r²SCAN predicts that langasite-type Ca$_3$Al$_3$TaSi$_2$O$_{14}$ has a shear modulus of 51 GPa and a Young's modulus of 134 GPa.

r²SCAN predicts that barium palladium phosphide (Ba$_2$Pd$_3$P$_3$) (space group Immm) has a volume of 20.8 Å³/atom.